DFT results

| crystal | space group | case | functional | remark | ionization energy [eV] | experiment |
|---|---|---|---|---|---|---|
| MgBrI | #156 | 2D form, 1-layer-thick film | DFT (r2SCAN) | - | 6.5 | - |
| Zr4N4Cl3I | - | 2D form | DFT (r2SCAN) | doubtful | 6.8 | - |
| 1T-tin(IV) sulfide | - | 2D form, 4L | RPBE+D3(BJ) | - | 6.8 | SnS2 (P-3m1): ionisation energy = 6.54 eV |
| γ-Y2Si2O7 | P21/c | (010) surface, 16.2 Å film | rev-vdW-DF2 | - | 6.8 | - |
| MoSeTe | - | 2D form | DFT (r2SCAN) | doubtful | 5.1 | - |
| AgInAsI | R3m | (11-20) surface, 6.5 Å film | DFT-PBE | - | 5.2 | - |
| Ga2PAs(11-20) surface | #160 | 7.8 Å thick | DFT (r2SCAN) | - | 5.4 | - |
| In2SeS | #160 | 2D form, 1-layer-thick film | optB88-vdW | doubtful | 6.3 | - |
| Zn5S2Se2Te | I-4m2 | (100) surface, 4.0 Å film | DFT-PBE | - | 5.2 | - |
| alpha-V2O5 | Pmmn | sheet, 2 layers | optB88-vdW | - | 8.9 | - |
| barium metaantimonate (BaSb2O6) | #162 | (11-20) facet, 10.8 Å thick | DFT-PBE | - | 7.0 | - |
| K3P | P63/mmc | (0001) surface, 5.1 Å film | PBE+D3 | - | 2.1 | - |